First-principles data

Within PET-OMAD-S (machine-learned potential), HfZr3CN3 (Pm-3m) is found to have an E_f of -1.74 eV/atom.
Within GGA-PBEsol, hexagonal Ga3Mg3Pd2Pt (P-62m) is found to have an E_f of -0.61 eV/atom.
Ag3InGa2S6 (C2/m) was studied in r2SCAN+D3(BJ)-ATM (remark: doubtful: it includes the strain energy of another functional's geometry), where its E_f equals -0.55 eV/atom.
Within vdW-DF-cx, monoclinic S5Se3Sn3W (Pm) (remark: doubtful: it includes the strain energy of another functional's geometry) is found to have an E_f of -0.43 eV/atom.
tetragonal CoFe2Mn2Ni (P4mm) was studied in r2SCAN+rVV10, where its E_f equals 0.05 eV/atom.
Within r²SCAN, pyrite-type N2Sn (remark: doubtful) is found to have an E_f of 0.35 eV/atom.
Within revTPSS, orthorhombic Ca4MgS3Te2 (Imm2) (remark: doubtful: it includes the strain energy of another functional's geometry) is found to have an E_f of -1.82 eV/atom.
Within rVV10, tetragonal As4BeMgSn2 (I-4) is found to have an E_f of -0.21 eV/atom.
Within r²SCAN, tetragonal NaO4RbSe (I-4) is found to have an E_f of -1.49 eV/atom.
Within r²SCAN, trigonal AlIn5N6 (P31m) (remark: doubtful: two programs disagree under PBEsol) is found to have an E_f of -0.34 eV/atom.
trigonal Hf2S2SeTe (P3m1) was studied in LAK (remark: doubtful: it includes the strain energy of another functional's geometry), where its E_f equals -1.49 eV/atom.
Within OFR2, rhombohedral NiPtSi4 (R-3m) is found to have an E_f of -0.36 eV/atom.